First-principles data

Compound; Space group; System; Method; Remark; Result
gallium vanadate; Cmcm; temperature: 300; Boltzmann equation in r2SCAN; -; "average lattice thermal conductivity at 300 K (r2SCAN) 12.7 W m-1 K-1; lattice thermal conductivity along the least conductive direction at 300 K (BTE, r2SCAN) 11.08 W m-1 K-1; κL anisotropy (max/min) at 300 K from the r²SCAN phonon BTE 1.37; mean fractional phonon linewidth at T = 300 K from r²SCAN Boltzmann transport calculations 1.64 %; proportion of κL due to wave-like phonon tunnelling at 300 K (Boltzmann equation, r2SCAN) 2.72 %"
CaBi4O9; Cmc21; temperature: 300; Boltzmann equation in r2SCAN; -; "average lattice thermal conductivity at 300 K (r2SCAN) 1.93 W m-1 K-1; lattice thermal conductivity along the least conductive direction at 300 K (BTE, r2SCAN) 1.17 W m-1 K-1; κL anisotropy (max/min) at 300 K from the r²SCAN phonon BTE 2.22; mean fractional phonon linewidth at T = 300 K from r²SCAN Boltzmann transport calculations 3.32 %; proportion of κL due to wave-like phonon tunnelling at 300 K (Boltzmann equation, r2SCAN) 21.57 %"
Au₃PbO₆; R-3; temperature: 300; Boltzmann equation in r2SCAN; -; "average lattice thermal conductivity at 300 K (r2SCAN) 2.31 W m-1 K-1; lattice thermal conductivity along the least conductive direction at 300 K (BTE, r2SCAN) 1.93 W m-1 K-1; κL anisotropy (max/min) at 300 K from the r²SCAN phonon BTE 1.59; mean relative phonon linewidth at 300 K (r2SCAN) 2.2 %; proportion of κL due to wave-like phonon tunnelling at 300 K (Boltzmann equation, r2SCAN) 13.34 %"
MnGe₂Se₄; Pnma; temperature: 300; Boltzmann equation in r2SCAN; without scattering by spins; "average lattice thermal conductivity at 300 K (r2SCAN) 0.629 W m-1 K-1; lattice thermal conductivity along the least conductive direction at 300 K (BTE, r2SCAN) 0.49 W m-1 K-1; κL anisotropy (max/min) at 300 K from the r²SCAN phonon BTE 1.50"